Computed values

HSE06 predicts that W5Ta [Cmmm, orthorhombic] (-3.6% uniaxial deformation along [001]) has a calculated band gap of 0.00 eV.